DFT results

BaRuV2O8 (P-3m1) | PBEsol+DMFT | largest lasting moment of a d shell in the paramagnet: 1.610 μB | largest instantaneous moment of a d shell: 2.015 μB
Ru2CoCu (P-6m2, hexagonal), (11-20)-oriented surface, 3.9-Å-thick slab | PBEsol+DMFT | largest lasting moment of a d shell in the paramagnet: 1.359 μB | largest instantaneous moment of a d shell: 1.825 μB | mass enhancement of the quasiparticles: 2.434
Hf2NbSb (P4/mmm, tetragonal), Ta incorporated on the Nb sublattice, Ta doping level: 25% | PBEsol+DMFT | largest lasting moment of a d shell in the paramagnet: 0.096 μB | largest instantaneous moment of a d shell: 1.699 μB
Ti2Cr2AlGa11 (Fmm2, orthorhombic) | PBEsol+DMFT | largest lasting moment of a d shell in the paramagnet: 1.871 μB | largest instantaneous moment of a d shell: 2.643 μB
LiMnF4 (P2_1/c, monoclinic), (010)-oriented surface, 11.6-Å-thick slab | PBEsol+DMFT | largest lasting moment of a d shell in the paramagnet: 3.928 μB | largest instantaneous moment of a d shell: 3.980 μB
IrCo2Al (P4/mmm), (110) surface, 3.7 Å film | PBEsol+DMFT | largest lasting moment of a d shell in the paramagnet: 0.789 μB | largest instantaneous moment of a d shell: 1.578 μB | mass enhancement of the quasiparticles: 1.944
wurtzstannite copper zinc silicon selenide, Ni incorporated on the Si sublattice, on 1 of 4 sublattice sites | PBEsol+DMFT | largest lasting moment of a d shell in the paramagnet: 0.395 μB | largest instantaneous moment of a d shell: 1.018 μB
Fe5Pt2Pd2Ni (P4mm), (110) surface, 3.7 Å film | PBEsol+DMFT | largest lasting moment of a d shell in the paramagnet: 2.897 μB | largest instantaneous moment of a d shell: 3.012 μB
ScFe4Ga (F-43m, cubic), Cu incorporated on the Fe sublattice, on 1 of 16 sublattice sites | PBEsol+DMFT | largest lasting moment of a d shell in the paramagnet: 1.492 μB | largest instantaneous moment of a d shell: 2.219 μB
Tl2MnSnCl6 (R-3), (11-20) surface, 3.7 Å film | PBEsol+DMFT (remark: not the ground state) | largest lasting moment of a d shell in the paramagnet: 4.849 μB | largest instantaneous moment of a d shell: 4.865 μB
Ni5As2 (Ibam) | PBEsol+DMFT | largest lasting moment of a d shell in the paramagnet: 0.074 μB | largest instantaneous moment of a d shell: 0.993 μB | mass enhancement of the quasiparticles: 1.411
MoCo4 (C2/m, monoclinic) | PBEsol+DMFT | largest lasting moment of a d shell in the paramagnet: 0.474 μB | largest instantaneous moment of a d shell: 1.778 μB | mass enhancement of the quasiparticles: 1.765